According to r²SCAN, FeB-type CuY (Pnma) has an Y 4d PDOS per atom integrated over occupied states of 2.2, an occupied Y 4d band center relative to the Fermi level of -1.89 eV, a Cu 3d PDOS per atom integrated over occupied states of 9.7 and an occupied Cu 3d band center relative to the Fermi level of -3.44 eV.

According to r²SCAN, Ca8InPd2 (C2/m) has a Pd 4d PDOS per atom integrated over occupied states of 9.7, an occupied Pd 4d band center relative to the Fermi level of -2.99 eV, an In 5s PDOS per atom integrated over occupied states of 1.7, an occupied In 5s band center relative to the Fermi level of -5.09 eV, an In 5p PDOS per atom integrated over occupied states of 3.8 and an occupied In 5p band center relative to the Fermi level of -1.10 eV.